Computed values

Compound	Space group	Method	Bare plasma frequency ω_pl [eV]	Fermi velocity v_F (rms) [×10⁵ m/s]	Figure of merit ρ_0λ [×10⁻¹⁶ Ω m²]	Minimum plasma energy ħω_p [eV]	Maximum plasma frequency [eV]	ρλ product along the best axis [×10⁻¹⁶ Ω m²]
Zn₃Pt₄Ni	#139	r²SCAN	3.80	5.10	18.5	3.65	3.87	18.1
Ga₃PdSc₂	#69	r²SCAN	4.14	4.53	14.2	3.18	5.48	8.71
Ca4Pd3Ag	P4/mmm	r²SCAN	4.76	8.55	19.6	4.64	4.81	19.2
Ba2Pd	Pnnm	r²SCAN	1.82	4.20	63.5	1.78	1.88	56.6